Simulation summary

According to r2SCAN+rVV10, a (001) slab of Zn2SnP2Te (I-4m2, #119) (remark: may be polar) has a surface energy γ of 1.58 J/m².
At the DFT (r2SCAN) level, a (001) slab of In2GeTe3 (Immm, #71) shows a surface energy γ of 0.30 J/m².
According to r2SCAN+rVV10, the (10-19) surface of Mg13ZnSe14 (P3m1) (remark: may be polar) has a surface energy γ of 0.58 J/m².
According to r2SCAN+rVV10, a (10-2) slab of lead fluorosilicate (P2/c, #13) has a surface energy γ of 0.37 J/m².
According to r2SCAN+U, a (210) slab of olivine LiNiAsO4 has a surface energy γ of 1.00 J/m².
At the DFT (r2SCAN) level, the (001) surface of Cu2BeGeS4 (I-42m) shows a surface energy γ of 0.65 J/m².
At the DFT (r2SCAN) level, a (110) slab of Li3B3Te2O12 (Ia-3d, #230) shows a surface energy γ of 1.39 J/m².
At the DFT (r2SCAN) level, a (13-1) slab of Mn2Al3Ge (C2, #5) shows a surface energy γ of 1.29 J/m².
At the r2SCAN+rVV10 level, the (10-17) surface of (As2)(S6)2(As4O6)2 (R-3m) shows a surface energy γ of 0.05 J/m².
According to DFT (r2SCAN), a (20-21) slab of V3B7 (P6/m, #175) has a surface energy γ of 2.72 J/m².
At the r2SCAN+rVV10 level, the (013) surface of Pd2Pt (Immm) shows a surface energy γ of 1.97 J/m².
According to DFT (r2SCAN), a (221) slab of ErWB4 (Cmmm, #65) has a surface energy γ of 2.48 J/m².